{"formula": "amorphous Al2O3 surface bearing 7.2 OH groups per nm²", "case": "reaction O-H* + MoCp2H2 → O-MoH2(C5H5)* + CpH (MoCp2H2 = bis(cyclopentadienyl)dihydridomolybdenum) at a full inhibitor layer of acetic acid (bound by AcOH + OH* → C2H3O2* + H2O; 5.4 per nm²), less one molecule per cell,, 1.11 nm² surface unit cell", "xc": "HSE06-D3(BJ)//r2SCAN+rVV10", "remark": "not checked against measurements; one patch of a glass that a learned potential made; the reference layer relaxed to a lower form; the separated products may be too high; the slab has a lower form", "ΔE_rxn (separated reactants → separated products) [eV]": 1.63}
{"formula": "reaction Ti(N(CH3)2)2* + H* → Ti(N(CH3)2)* + HN(CH3)2* on Si-terminated C49-TiSi2(021) (axes a < c < b)", "xc": "r2SCAN+rVV10//rev-vdW-DF2", "remark": "this method puts whole depositions too far uphill", "reaction energy for separately adsorbed reactants and products [eV]": 0.27}
{"formula": "the reaction Al(iPr-amd)Cl2* → Al(iPr-amd)Cl* + Cl* on Al/Co-terminated CoAl(110)", "case": "iPr-amd: N,N'-diisopropylacetamidinate", "xc": "RPBE//rev-vdW-DF2", "remark": "this method puts whole depositions too far uphill; the program warned about an electronic state", "reaction energy for separately adsorbed reactants and products [eV]": -1.50}
{"formula": "bare W(110)", "case": "reaction AlMe2(OiPr) → AlC4H10O* + CH3* (AlMe2(OiPr) = isopropoxodimethylaluminium) at a full inhibitor layer of butanethiol (bound by BuSH → C4H9* + S* + ½ H2; 2.7 per nm²), 1.48 nm² cell", "xc": "rev-vdW-DF2//r2SCAN+rVV10", "remark": "not checked against measurements; the inhibitors move aside, over an unknown barrier", "reaction energy before product desorption, relative to the separated reactants [eV]": -1.36}
{"formula": "unpassivated, adsorbate-free Si(001) surface, 2×1", "case": "reaction Si3H8(g) → SiH(SiH3)2* + H* (dissociative adsorption) at neighbouring atoms of two dimers in one row (bare Ge and bare Ge), surface cell area 2.36 nm²", "xc": "r2SCAN+rVV10", "remark": "not checked against measurements; a state with two lone dangling bonds may have a lower, spin-polarized form", "energy of the product relative to the separated reactants [eV]": -1.96}
{"formula": "Ir(111) bearing 1.0 terrace Cl per nm²", "case": "etch step *Ir + *Cl → IrCl(g) (the Ir is an adatom, and takes Cl from the terrace), surface unit cell of 1.02 nm²", "xc": "rev-vdW-DF2//r2SCAN+rVV10", "remark": "not checked against measurements; its electronic state is in doubt; the open-shell product is less sure", "energy change of reaction through to fully separated products [eV]": 4.84}
{"formula": "decomposition of adsorbed CCHCHCCHC to adsorbed CHCCHCHC and adsorbed atomic carbon on the Rh(111) surface", "xc": "r2SCAN+rVV10//rev-vdW-DF2", "remark": "not checked against measurements; the slab's lower magnetic state isn't used", "reaction energy for separately adsorbed reactants and products [eV]": 0.23}
{"formula": "the reaction COOH* → CO2* + H* on Ru(0001) precovered with 11.8 O per nm²", "case": "1.02 nm² cell", "xc": "r2SCAN+rVV10//rev-vdW-DF2", "remark": "not checked against measurements", "reaction energy for separately adsorbed reactants and products [eV]": -0.06}
{"formula": "surface reaction SiF* + H* → HF* + Si* on the Si-terminated NbSi2(10-12) surface", "xc": "optB88-vdW//rev-vdW-DF2", "remark": "not checked against measurements", "reaction energy for separately adsorbed reactants and products [eV]": 1.72}
{"formula": "dissociation of adsorbed C6H6 into adsorbed cyclo[CCHCHCHCHCH] and adsorbed H on Co(0001)", "xc": "r2SCAN+rVV10//rev-vdW-DF2", "remark": "not checked against measurements", "reaction energy for separately adsorbed reactants and products [eV]": 0.44}
{"formula": "loss of one H atom from adsorbed CH3C(CH2)CH3 to the Mo(110) surface, leaving CH3C(CH2)CH2* and H*", "xc": "optB88-vdW//rev-vdW-DF2", "remark": "not checked against measurements", "reaction energy for separately adsorbed reactants and products [eV]": -0.80}
{"formula": "the reaction Ru(dmbd)(CO)2* → Ru(CO)2* + dmbd* on Al-terminated RuAl(100)", "case": "dmbd: 2,3-dimethylbutadiene", "xc": "r2SCAN+rVV10//rev-vdW-DF2", "remark": "this method puts whole depositions too far uphill", "reaction energy for separately adsorbed reactants and products [eV]": -0.44}